* SrNb4O6 (P4/mmm, No. 123), at a temperature of 300 K: r2SCAN (remark: metallic, and in good metals electrons carry most of the heat; the lattice part leaves out scattering by electrons, so may be too high) Wiedemann–Franz estimate of κe at T = 300 K 19 W/(m·K), lattice thermal conductivity along the a axis 6.9 W/(m·K), phonon thermal conductivity along b 6.9 W/(m·K), lattice thermal conductivity along the c axis 1.9 W/(m·K)
* MgGa2GeO6 (C2/c, No. 15), at a temperature of 300 K: r2SCAN 50% quantile of the κL-weighted phonon frequency distribution 53 cm-1, 90% quantile of the κL-weighted phonon frequency distribution 163 cm-1